compound; symmetry; functional; formation enthalpy [eV atom⁻¹]; expt.
karrooite (magnesium dititanate); -; r²SCAN; -3.29; formation enthalpy = -2509.3 kJ/mol (298 K, solution calorimetry)
Mg7ZnGe8As12P4; P1; r²SCANh; -0.36; -
NbGeAs; P4/nmm; r²SCAN; -0.51; -
Ba2RhGa; R3m; r²SCAN+rVV10; -0.46; -
Cu2PSe4; I-42m; r²SCAN; -0.18; -
Co3In2O8; C2/m; r²SCAN+U; -1.41; -
ludwigite-type Ni5HfO4(BO3)2; -; r²SCAN+U; -2.01; -
SrHgIn3; I4mm; r²SCAN+rVV10; -0.44; -